First-principles data

With r2SCAN+rVV10, we obtain for v_Ge^0 (site 4 of 4) in SnSi2Ge3 [P-4m2] (relative to the pure elements, supercell of 24 atoms) (remark: doubtful: it includes the strain energy of another functional's geometry) a formation energy of 1.41 eV.